Simulation summary

Cl6 Nb1 Rb1 [R3̄m, #166], S substituting for Cl (S_Cl), 1 in 24 by HSE (remark: doubtful: it includes the strain energy of another functional's geometry) => substitution energy 2.6 eV
Ni4 Sb2 Y1 (100) surface [P4₂/mnm, #136], 11.1 Å film by HISS+SOC (remark: doubtful: the cells may differ in a second way, such as a distortion that only some of them made, so their differences needn't come from the stated change) => density of states within about 0.2 eV of the Fermi level 0.411 states/eV per atom
BeZn3Te4 [I-42m], (100) surface, 14.9 Å film by r2SCAN+D3(BJ) => surface energy 1.1 J/m²
Al2 As4 B4 P1 Sb1 [Cm, #8] by r²SCAN => hole mass (harmonic mean over directions) 0.243 m_e, shear modulus (Hill average) 80.21 GPa, Young's modulus (Hill average) 191.9 GPa, highest zone-centre vibration of the computed cell 646.7 cm⁻¹, energy of mixing from AlB2PAs2 and AlB2SbAs2 in the Imm2 structure 17.37 meV/atom, Poisson's ratio (Hill average) 0.196
Hf1 O4 Sn1 [P4̄2₁m, #113], neutral Sn-on-Hf antisite (Sn_Hf), 24-atom cell by DSH => calculated widest gap near the Fermi level 5.178 eV, calculated gap between filled and empty levels 5.178 eV
ordered Zr₁.₅Ti₀.₅MoN₃ [P1̄, #2], neutral Mo-on-Zr antisite (Mo_Zr) (site 2 of 2), 36-atom cell by MS-B86bl => density of states within about 0.4 eV of the Fermi level 0.379 states/eV per atom
Al2 Ga6 N1 P7 [Pm, #6], neutral missing Ga atom (v_Ga) (site 4 of 6), 32-atom cell by GGA-PBEsol => largest spin moment on one atom 0.234 μB
Sr3Cu2In4 [C2/m], (110) surface, 12.9 Å film by GGA-PBEsol (remark: doubtful: the cells may differ in a second way, such as a distortion that only some of them made, so their differences needn't come from the stated change) => surface energy 0.8 J/m²
C5 Nb1 Si4 [I4̄m2, #119], neutral missing Si atom (v_Si) (site 2 of 2), 50-atom cell, from the pure elements by r²SCAN => formation energy 4.0 eV
tetragonal SrHfO₃ [I4/mcm, #140], Bi substituting for Hf (Bi_Hf), 1 in 8 by BEEF-vdW (remark: doubtful: it includes the strain energy of another functional's geometry) => substitution energy 8.8 eV
Pd3 W1 (100) surface [I4/mmm, #139], 7.7 Å film by r²SCAN => surface energy 2.2 J/m²
Zr5Pb3P [P63/mcm], neutral Pb vacancy, 36-atom cell, from the pure elements by r²SCAN => formation energy 3.3 eV
Hf1 Ta3 [P4/mmm, #123] by HISS => calculated band gap 0.0 eV
Cs2 F5 Zn1 [P4/mmm, #123], neutral missing F atom (v_F) (5-fold site), 32-atom cell by r²SCAN => density of states within about 0.4 eV of the Fermi level 0.473 states/eV per atom
Ag1 Cu5 (010) surface [Amm2, #38], 6.6 Å film by GGA-PBEsol => surface energy 1.6 J/m²
Ba1 Nb2 O6 [C2/m, #12], neutral interstitial Cu atom (Cuᵢ), 27-atom cell, from the pure elements by HSE (remark: doubtful: it includes the strain energy of another functional's geometry) => formation energy 2.6 eV
Al2 Ba1 Ge2 (101) surface [I4/mmm, #139], 12.1 Å film by r²SCAN (remark: doubtful: it includes the strain energy of another functional's geometry) => surface energy 0.7 J/m²
Ga1 Hf6 Sb2 [P6̄2m, #189] by r²SCAN => bulk modulus 128 GPa
Ir1 V8 [I4/mmm, #139] by HSE (remark: doubtful: it includes the strain energy of another functional's geometry) => formation energy -0.3 eV per atom
B3 N6 Na1 Pb2 Sr2 [Fmmm, #69] by WC => volume 15 Å³ per atom
Au1 Bi2 Cd7 Pd8 [C2, #5] by r²SCAN => density of states within about 0.4 eV of the Fermi level 0.358 states/eV per atom, energy of mixing from Pd4Au4Bi and Pd4Cd4Bi in the I4/mmm structure -17.59 meV/atom
Cu1 Sb3 Sn2 [Cc, #9] by GAM => density of states within about 0.4 eV of the Fermi level 0.139 states/eV per atom
GdNbO4 [I41/amd] by BEEF-vdW (remark: doubtful: it includes the strain energy of another functional's geometry) => formation energy -3.2 eV per atom
Sn2 Sr1 Te3 (010) surface [C2/m, #12], 13.7 Å film by r²SCAN => ionization potential 5.1 eV